Computed values

Task: estimate the r2SCAN+rVV10 result for a neutral P atom on N's site in Ga-adatom-stabilized clean GaN(0001)-(2×2) surface (1.05 nm² simulation cell).
Answer: Bader charge of the P atom (in the second atomic layer) -0.97 e and Bader charge of the P atom (in the sixth atomic layer) -1.11 e